Simulation summary

MgGeAs2 (I-42d) was studied in G0W0 with the Wannier-Mott model (from r2SCAN) (remark: with the binding by the Wannier-Mott model), where its calculated G0W0+BSE optical gap equals 1.69 eV.
Within G0W0 with the Bethe-Salpeter equation (from r2SCAN), MoO₆Sc₂ (P321) (remark: estimated for the indirect exciton, with the direct one at 3.25 eV) is found to have a calculated G0W0+BSE optical gap of 3.13 eV.